First-principles data

Calculations on Li/In co-substituted wurtzite ZnO with cation-site fractions of 25% Li and 25% In (0 GPa, Zn24Li12In12O48 quasirandom supercell, single configuration) with LDA (remark: not checked against measurements; the gap is narrow, which makes responses unsure) yield a longitudinal sound speed along c at open circuit of 4.89 km/s.
Calculations on an unsupported nanowire of diameter 0.45 nm with its axis along [100], made of cubic AlCo (Pm-3m, #221) (4 atoms per unit cell, composition Al2Co2) with RPBE on rescaled PBEsol geometries yield a density of states at the Fermi level of 0.661 states/(eV atom).
With PBE0-D3(BJ)//ωB97X-D3(BJ), we obtain for gaseous Se(NMe2) (name: (dimethylamido)selenium) (remark: not checked against measurements) a vertical ionization energy of 7.82 eV, an adiabatic ionization energy of 7.80 eV, a vertical electron affinity of 0.78 eV, an adiabatic electron affinity of 1.31 eV and an anion vertical detachment energy of 1.65 eV.
With PBEsol, we obtain for an epitaxial V film lattice-matched in plane to fcc Co(110) (remark: the same calculation in r2SCAN+rVV10 missed its lab check on wetting; the program warned about an electronic state) a binding energy per atom of the first monolayer against free atoms (positive if bound) of 6.04 eV and an energy per atom to bury the first monolayer under the substrate's top layer of -0.07 eV.